Simulation summary

RbGaH₂ (Pnma, no. 62) by r2SCAN → density ρ 3.29 g/cm3, energy relative to the most stable decomposition products -41 meV/atom, atomisation energy per atom 2.37 eV/atom
Tl7CuF9 (C2/m) by r2SCAN → density ρ 8.01 g/cm3, energy relative to the most stable decomposition products 68 meV/atom, atomisation energy per atom 3.37 eV/atom
Tl3Mg2F7 (I4/mmm) by r2SCAN → density ρ 7.24 g/cm3, energy relative to the most stable decomposition products 0 meV/atom, atomisation energy per atom 4.19 eV/atom
ordered Na₀.₅Li₀.₅BeAs (P3̄m1, no. 164) by r2SCAN+rVV10 → magnetization M 0.00 μB per atom